{"formula": "CuRbSe4", "sg": "P212121", "xc": "r²SCAN", "formation enthalpy [eV/atom]": -0.49}
{"formula": "SrV4O9", "sg": "P4/n", "xc": "r2SCAN+rVV10", "maximum local magnetic moment [μB]": 0.67, "magnetization [T]": 0.00, "magnetic energy difference ΔE = E_other − E_FM (lowest-energy other order) [meV per magnetic atom]": -7}
{"formula": "ScDyTe", "sg": "P4/nmm", "case": "(100)-oriented surface", "xc": "r²SCAN", "work function φ [eV]": 3.21}
{"formula": "Mg2CaAs2", "sg": "P-3m1", "case": "elements: Ca and Mg", "xc": "r²SCAN", "ΔE for the lowest-energy Ca↔Mg site swap [eV]": 1.77}
{"formula": "Y3TlN2", "sg": "P63/mmc", "case": "(0001)-oriented surface", "xc": "r²SCAN", "specific surface energy [J m⁻²]": 1.48}
{"formula": "Cd3Se2S", "sg": "Cc", "xc": "r2SCAN+rVV10", "theoretical density [g/cm³]": 5.36, "E_compound − E_competing phases [meV atom⁻¹]": 3, "cohesive energy per atom [eV/atom]": 2.82}
{"formula": "Pd4CaSi2", "sg": "P42/mnm", "case": "(221)-oriented surface", "xc": "r²SCAN", "specific surface energy [J m⁻²]": 1.35}
{"formula": "SbSiTe3", "sg": "R-3", "xc": "r2SCAN+rVV10", "mean linear thermal expansion coefficient at 300 K within the full quasi-harmonic approximation (r2SCAN) [×10⁻⁶ K⁻¹]": 13.1, "percentage of the positive CTE contribution offset by negative-Grüneisen modes at 300 K (r2SCAN) [%]": 0.00, "lowest linear thermal expansion coefficient in any direction at 300 K (r2SCAN) [×10⁻⁶ K⁻¹]": 10.1, "maximum directional CTE α_max (r2SCAN, 300 K) [×10⁻⁶ K⁻¹]": 15.6}
{"formula": "Zr4BN2", "sg": "Cmcm", "case": "(012)-oriented surface", "xc": "r²SCAN", "specific surface energy [J m⁻²]": 2.09}
{"formula": "Ba3GaN3", "sg": "P63/m", "xc": "r2SCAN+rVV10", "compression modulus [GPa]": 51}
{"formula": "InGaAl2O6", "sg": "C2/c", "xc": "r²SCAN", "average volume per atom [Å3/atom]": 11.6}
{"formula": "TiFeSbO6", "sg": "P42nm", "xc": "r2SCAN+U", "compression modulus [GPa]": 215}
{"formula": "Co2PrP2", "sg": "I4/mmm", "xc": "r²SCAN", "shear modulus μ [GPa]": 66, "elastic modulus [GPa]": 167}
{"formula": "PdTc2Hf3", "sg": "P4/mmm", "xc": "GGA-PBEsol", "average volume per atom [Å3/atom]": 17.1}
{"formula": "Nb2TiZnO8", "sg": "P2", "case": "(101)-oriented surface", "xc": "the study of adsorption in HSE06+D4 (starting from r2SCAN's structures)", "ΔE_ads(OH) at the HSE06-D4 level [eV]": 0.577}
{"formula": "V2SrO6", "sg": "Pnma", "xc": "r²SCAN", "shear modulus μ [GPa]": 45, "elastic modulus [GPa]": 116}